At the r2SCAN meta-GGA level, Heusler Co2NbAl (space group Fm-3m) shows a density of 7.55 g/cm³, an energy above competing phases of -123 meV/atom, a cohesive energy of 5.33 eV/atom and a states at Fermi level of 0.20 per eV per atom. According to r2SCAN0, CaAl12O19 (space group P63/mmc) has an electronic permittivity of 2.92, a lowest optical vibration at Γ of -93 cm⁻¹ and a highest vibration at Γ, with the longitudinal shift of 957 cm⁻¹.